Computed values

| Crystal | Symmetry | System | Method | Result |
|---|---|---|---|---|
| Sc2CS | R3m, rhombohedral | +2% biaxial strain in the (0001) plane | SevenNet-0 (machine-learned potential) | total energy per atom referenced to zero strain 8.912 meV/atom; average in-plane stress (tensile positive) 4.541 GPa |
| iron palladium (FePd) | Fddd, orthorhombic | - | SevenNet-l3i5 (machine-learned potential) | average volume per atom 13.8 Å3/atom |
| BaYAgSTeSe | Cmc21 | - | DFT-HSE06 | theoretical band gap 1.70 eV |
| CaMgAu2 | P4/mmm | - | DFT-HSE06 | Debye temperature (elastic) 201.9 K |
| Sb4O4TeS | Cmmm, orthorhombic | - | DFT-r2SCAN | crystal density 6.750 g/cc; mean nearest-neighbour distance 2.449 Å; unit-cell parameter a 5.387 Å; unit-cell parameter b 12.06 Å; lattice parameter c 5.385 Å; mean distance d_avg of the 4 nearest atoms from the Sb site 2.257 Å |
| B19 WIr | Pmma | -0.75% biaxial strain in the (010) plane | r2SCAN+rVV10 | theoretical band gap 0.00 eV |
| SnMnSr2O6 | I4/m, tetragonal | - | DFT-PBEsol | softest optical mode frequency at q = 0 (negative if unstable) 23.29 cm-1 |
| Cu2V | Immm, orthorhombic | - | HISS | N(E) within ~0.2 eV of EF 0.293 states/eV per atom; average Fermi velocity 5.397 10⁵ m/s |